Al5N3As2 [C2] by DFT (PBEsol) -> conduction-band effective mass 0.28 m₀
AlGaS2I2 [Pc] by DFT-LDA -> conduction-band effective mass 0.35 m₀
Sc2Se2Te [Immm] by DFT-LDA -> conduction-band effective mass 0.57 m₀
CsCaSbBr6 [P312] by optB88-vdW -> conduction-band effective mass 1.19 m₀
Ca2CdAsBi [Cmc2_1] by DFT-LDA (remark: doubtful: the gap is so narrow that the bands may be inverted) -> conduction-band effective mass 0.06 m₀
In4Al2P3Sb2As [R3] by MS0 (remark: doubtful: the gap is so narrow that the bands may be inverted) -> conduction-band effective mass 0.09 m₀
Li3Hg2In3SeS7 [P1] by DFT (PBEsol) -> conduction-band effective mass 0.19 m₀
BaSn5Te6 [C2/m] by HSE06 hybrid DFT (remark: doubtful) -> conduction-band effective mass 0.14 m₀
Zn4SSe2Te [Amm2] by DFT (PBEsol) -> conduction-band effective mass 0.10 m₀
RbAgHgTe2 [C2/m] by HSE06 hybrid DFT -> conduction-band effective mass 0.16 m₀
KAuCl2 [P6_3/mmc] by WC -> conduction-band effective mass 0.65 m₀
Sn3Si3N8 [Pm] by HSE06 hybrid DFT -> conduction-band effective mass 0.32 m₀